formula, symmetry, method, result
Ba2ZnF6, I4/mmm, r2SCAN+rVV10, density 5.67 g/cm³; energy above competing phases -6 meV/atom; cohesive energy 4.99 eV/atom
BaSr2SnS4, P4/mmm, HSE, computed least direct gap 1.12 eV
CdGaAlTe4, Pc, r²SCAN, density 5.17 g/cm³; energy above competing phases 7 meV/atom; cohesive energy 2.89 eV/atom
IrTeBr, F-43m, HSE, computed least direct gap 1.66 eV